Simulation summary

| crystal | space group | method | remark | ΔH$_{mix}$ relative to NiIn$_2$ (I4/mcm) and NiSn$_2$ (I4/mcm) [meV per atom] |
|---|---|---|---|---|
| orthorhombic NiInSn | Ima2 | r2SCAN | doubtful: the cell and its end members may not have kept one structure | -25.63 |